Simulation summary

transition-state theory on optB88-vdW//r2SCAN+rVV10 predicts that HfCl4 adsorbed on a full inhibitor layer of bis(dimethylamino)dimethylsilane (bound by SiMe2(NMe2)2 → SiC6H17N2* + ½ H2; 2.0 per nm²) on bare (110) face of molybdenum (surface cell area 1.54 nm²) (remark: not checked against measurements; it binds more strongly between the inhibitors; rates may be too high at low temperature; with estimated vibrations) has an E<sub>a</sub>(molecular desorption, 250 °C) in the Arrhenius rate law of 0.53 eV, a log10 of the first-order rate constant for molecular desorption in s⁻¹ at 150 °C of 10.2, a log10 of the first-order rate constant for molecular desorption in s⁻¹ at 250 °C of 11.4 and a log10 of the first-order rate constant for molecular desorption in s⁻¹ at 350 °C of 12.2. RPBE predicts that diffusion of the Mo vacancy along the coincidence interface of tetragonal MoSi2(110) with β-Si3N4(0001) (domain-matched at 3:1 surface unit cells, 29.9° twist, Si<sub>3</sub>N<sub>4</sub> carrying strains of 3.1% and 2.8%) (remark: the same calculation in r2SCAN missed its lab check; an idealized interface) has a point-defect segregation energy from bulk MoSi<sub>2</sub> (negative if exothermic) of -1.83 eV. rev-vdW-DF2//r2SCAN+rVV10 predicts that the reaction [C2H5O]* + Ru(EtCp)2 → EtCp* + [C2H5O]Ru(EtCp) (Ru(EtCp)2 = bis(ethylcyclopentadienyl)ruthenium) at a full inhibitor layer of ethanol (bound by EtOH → C2H5O* + ½ H2; 5.7 per nm²), less one molecule per cell, on bare (0001) face of ruthenium (surface cell area 1.57 nm²) (remark: not checked against measurements; from a constrained structure, not a true saddle) has a TS energy relative to separated reactants of 2.61 eV and a barrier height measured from the adsorbed state of 3.21 eV. ωB97M-V/SMD//B3LYP-D4 gives Si–Si bond scission by OH⁻ in water for the silicon model cluster SiH(SiH<sub>3</sub>)<sub>2</sub>–SiH<sub>3</sub> (extra explicit waters: 3, etchant: 1 M, mechanism: associative) (remark: this method missed its lab check) a gas-phase ΔE<sub>el</sub> part of the activation Gibbs energy at 25 °C of -74.5 kJ mol⁻¹, a continuum solvation contribution to ΔG‡ at 25 °C of 75.9 kJ mol⁻¹, a zero-point energy contribution to the Gibbs free energy of activation at 25 °C of 9.3 kJ mol⁻¹, a thermal enthalpy term in the activation free energy at 25 °C of -0.5 kJ mol⁻¹ and an entropic barrier −TΔS‡ at 25 °C of 53.6 kJ mol⁻¹.